First-principles data

Calculations on Fe4CoBi4 (I4/m) with r²SCAN yield a crystal density of 9.976 g cm⁻³, a mean nearest-neighbour distance of 2.601 Å, a cell parameter a of 9.678 Å, a lattice parameter c of 3.975 Å and a mean Bi-site bond distance (CN = 6) of 2.852 Å. With r²SCAN, we obtain for SeF6 (Im-3m) (at 6 GPa) (remark: doubtful) a directionally averaged hole effective mass (harmonic mean) of 4.689 m_0.